Simulation summary

Crystal	Symmetry	Functional	Remark	Result
cubic Cs<sub>2</sub>SiH<sub>6</sub>	#225	LDA	without LO-TO splitting	maximum zone-center phonon frequency (no LO-TO splitting) 1745 cm^-1
rhombohedral RuAg<sub>2</sub>Br<sub>6</sub>	#148	r2SCAN+rVV10	-	unit-cell parameter a 6.841 Å; c-axis lattice parameter 17.36 Å; mass density 5.637 g/cm³; mean nearest-neighbour distance 2.561 Å